Mg4Pd3Cd in No. 166 / PET-MAD-S 1.6 (machine-learned potential) / bulk modulus B: 83 GPa
TaPd3 in No. 59, keeping the TaNi3 lattice / EAM (force field) / bulk modulus B: 673 GPa
WCo7 in No. 225 / PET-OMat-S (machine-learned potential) / bulk modulus B: 187 GPa
AgCu2AlTe4 in No. 121 / MACE-MPA-0 (machine-learned potential) / bulk modulus B: 45 GPa